Calculated properties

LAK on r2SCAN geometries run on a-GaZnO (Ga:Zn = 2:1), Ga atom (bonded to 4 O; 3.53 Å from the defect) at an O vacancy with one H 2.0 Å away (charge -1; as H on metal; the missing O was bonded to 2 Ga and 2 Zn; the metals nearest to the vacant site are Ga at 1.5 Å, Zn at 1.6 Å, Ga at 2.0 Å, Zn at 2.7 Å and Zn at 2.8 Å) (remark: such values missed their lab check; a learned potential made the glass; metals trap two of the electrons) finished: ⁷¹Ga QCC (C_Q) = -21.8 MHz
DFT-r2SCAN run on a-GaZnO (Ga:Zn = 1:1), Ga atom (bonded to 5 O; 3.65 Å from the defect) at an O vacancy with one H 2.2 Å away (charge -1; as H on metal; the missing O was bonded to 1 Ga and 3 Zn; the metals nearest to the vacant site are Ga at 1.5 Å, Zn at 1.7 Å, Zn at 1.8 Å, Zn at 2.0 Å and Ga at 3.3 Å) (remark: such values missed their lab check; a learned potential made the glass; metals trap two of the electrons) finished: ⁷¹Ga QCC (C_Q) = -25.5 MHz, asymmetry parameter η of the electric field gradient tensor = 0.71
DFT-r2SCAN run on amorphous In-Ga oxide (In:Ga = 1:2), Ga atom (bonded to 4 O; 3.46 Å from the defect) at an O vacancy (charge +2; the missing O was bonded to 2 In and 1 Ga; nearest metals In at 2.1 Å, Ga at 2.2 Å, In at 2.5 Å, In at 2.9 Å and In at 3.1 Å) (remark: such values missed their lab check; a learned potential made the glass; includes a lasting rearrangement of the glass) finished: ⁷¹Ga QCC (C_Q) = 15.1 MHz, asymmetry parameter η of the electric field gradient tensor = 0.76
LAK on r2SCAN geometries run on amorphous In-Ga-Zn-O (In:Ga:Zn = 1:4:1), Ga atom (bonded to 4 O; 2.31 Å from the defect) at interstitial H (charge +1; as a hydroxyl; nearest metals Ga at 2.3 Å, Zn at 2.3 Å, Ga at 2.4 Å, Ga at 2.5 Å and In at 2.8 Å) (remark: such values missed their lab check; a learned potential made the glass) finished: ⁷¹Ga QCC (C_Q) = -14.5 MHz
HSE06 on r2SCAN geometries run on amorphous In-Ga-Zn-O (In:Ga:Zn = 2:3:1), Ga atom (bonded to 4 O; 2.28 Å from the defect) at an O vacancy (charge +2; the missing O was bonded to 1 In, 2 Ga and 1 Zn; nearest metals Zn at 2.2 Å, Ga at 2.3 Å, Ga at 2.3 Å, In at 2.5 Å and Ga at 3.3 Å) (remark: such values missed their lab check; a learned potential made the glass; includes a lasting rearrangement of the glass) finished: ⁷¹Ga QCC (C_Q) = -17.4 MHz
LAK on r2SCAN geometries run on amorphous In-Ga oxide (In:Ga = 1:5), Ga atom (neighbours O at 1.84, 1.85, 1.90 and 2.28 Å; H at 1.59 Å; nearest metal Ga at 2.99 Å; 1.59 Å from the defect) at an O vacancy holding one H (charge +1; as H on metal; the missing O was bonded to 3 Ga; nearest metals Ga at 1.8 Å, Ga at 2.0 Å, Ga at 2.1 Å, Ga at 3.1 Å and Ga at 3.6 Å) (remark: such values missed their lab check; a learned potential made the glass) finished: ⁷¹Ga QCC (C_Q) = 7.3 MHz, asymmetry parameter η of the electric field gradient tensor = 0.80
HSE06 on r2SCAN geometries run on amorphous In-Ga-Zn-O (In:Ga:Zn = 1:1:2), Ga atom (bonded to 4 O; 3.57 Å from the defect) at an O vacancy (charge 0; the missing O was bonded to 2 Ga and 1 Zn; nearest metals Ga at 1.5 Å, Ga at 1.7 Å, Zn at 2.0 Å, Zn at 3.5 Å and Ga at 3.6 Å) (remark: such values missed their lab check; a learned potential made the glass) finished: ⁷¹Ga QCC (C_Q) = 13.6 MHz
LAK on r2SCAN geometries run on amorphous Ga-Zn oxide (Ga:Zn = 5:1), Ga atom (neighbours O at 1.87, 1.93, 1.98 and 2.10 Å; H at 1.54 Å; nearest metal Ga at 2.89 Å; 1.54 Å from the defect) at an O vacancy holding one H (charge -1; as H on metal; the missing O was bonded to 3 Ga; nearest metals Ga at 1.6 Å, Ga at 1.7 Å, Ga at 2.2 Å, Ga at 3.2 Å and Ga at 3.3 Å) (remark: such values missed their lab check; a learned potential made the glass; metals trap two of the electrons) finished: ⁷¹Ga QCC (C_Q) = -26.6 MHz, asymmetry parameter η of the electric field gradient tensor = 0.30
LAK on r2SCAN geometries run on amorphous Ga2O3, Ga atom (bonded to 4 O at 1.79 to 1.93 Å) (the lower in coupling of 2 such), defect-free, quenched sample 6 (remark: such values missed their lab check; a learned potential made the glass) finished: ⁷¹Ga QCC (C_Q) = -30.2 MHz
HSE06 on r2SCAN geometries run on amorphous In-Ga-Zn oxide (In:Ga:Zn = 2:1:1), Ga atom (bonded to 4 O; 3.68 Å from the defect) at interstitial H (charge -1; as H on metal; nearest metals In at 1.8 Å, In at 1.9 Å, Zn at 2.7 Å, Zn at 3.0 Å and In at 3.2 Å) (remark: such values missed their lab check; a learned potential made the glass; usually not the lowest form at this charge; the sign means little, as η is near 1) finished: ⁷¹Ga QCC (C_Q) = -13.6 MHz
HSE06 on r2SCAN geometries run on amorphous In-Ga oxide (In:Ga = 2:1), Ga atom (bonded to 5 O; 3.74 Å from the defect) at interstitial H (charge +1; as a hydroxyl; nearest metals In at 2.5 Å, In at 2.5 Å, In at 2.8 Å, In at 3.0 Å and In at 3.1 Å) (remark: such values missed their lab check; a learned potential made the glass) finished: ⁷¹Ga QCC (C_Q) = 8.1 MHz
LAK on r2SCAN geometries run on amorphous In-Ga-Zn-O (In:Ga:Zn = 1:3:2), Ga atom (neighbours O at 1.82, 1.84 and 1.86 Å; H at 1.60 Å; nearest metal Zn at 2.99 Å; 1.6 Å from the defect) at an O vacancy with one H 2.2 Å away (charge -1; as H on metal; the missing O was bonded to 3 Ga; the metals nearest to the vacant site are Ga at 1.6 Å, Ga at 1.6 Å, Ga at 2.5 Å, Ga at 3.2 Å and Ga at 3.3 Å) (remark: such values missed their lab check; a learned potential made the glass; metals trap two of the electrons, and in HSE06 such forms are almost never as stable as charge +1; the sign means little, as η is near 1) finished: ⁷¹Ga QCC (C_Q) = -8.7 MHz, asymmetry parameter η of the electric field gradient tensor = 1